Simulation summary

compound & symmetry & functional & high-frequency dielectric constant & n & birefringence Δn & below-gap reflectance & high-frequency polarizability α∞ [Å³ per formula unit] \\
\hline
orthorhombic BiMnS2Cl & Pnma & HSE06 & 6.95 & 2.64 & 0.358 & 0.202 & 18.0 \\